LDA gives an indium dopant on a cadmium site (In$_\text{Cd}$) (next to 2 S and 2 Se) in Cd3 S3 Se1 Zn1 (Amm2, no. 38) (1 out of 12) (remark: doubtful: it includes the strain energy of another functional's geometry) a substitution energy of 0.71 eV.
vdW-DF2 predicts that a fluorine dopant on an oxygen site (F$_\text{O}$) in O2 Sr1 Zn1 (P3$_{1}$21, no. 152) (1 out of 18) (remark: doubtful: it includes the strain energy of another functional's geometry) has a substitution energy of 0.00 eV.